GeO₂ (germania) (No. 9) by DFT-r2SCAN → Ge–O nearest-neighbor distance 1.73 angstrom
Li₂PaPuSe₄ (No. 10) by DFT-r2SCAN → Li–Se nearest-neighbor distance 2.83 angstrom, Pa–Se nearest-neighbor distance 2.89 angstrom, Pu–Se nearest-neighbor distance 2.94 angstrom